First-principles data

AM05 run on GeSb₂Te₄ (No. 166), Sn_Sb center, 1 in 8 finished: electronic density of states near the Fermi level (within about 0.4 eV) = 0.412 states/eV per atom
LDA run on Ti₂CN (No. 25), O_C center, 25% O (remark: doubtful) finished: electronic density of states near the Fermi level (within about 0.4 eV) = 0.681 states/eV per atom